DFT results

At the LDA level, HgZn$_{2}$SeTe$_{2}$ [Imm2, #44] (+1% uniaxial strain along [010], other dimensions held) shows a computed energy gap of 0.0 eV.
At the PBEsol+SOC level, Fe3GaSi2 [P6/mmm] shows a computed energy gap of 0.0 eV.
At the PBEsol+DMFT level, Li3VS2Se2 [Cmm2] shows a computed energy gap of 1.7 eV.
According to MS-B86bl, BaSrPd$_{2}$Zn$_{2}$ [P$\bar{3}$m1, #164] has a computed energy gap of 0.0 eV.